Calculated properties

Crystal, Space group, Method, Remark, Formation energy from the elements [eV per atom]
Cs2TaNbO6, No. 123, PBE, doubtful: it includes the strain energy of another functional's geometry, -2.29